DFT results

Crystal & Functional & Permittivity at 633 nm (ε1) & Permittivity at 633 nm (ε2) \\
\hline
Ni3Sn-type Mg0.75Cd0.25 & r²SCAN & -33 & 21 \\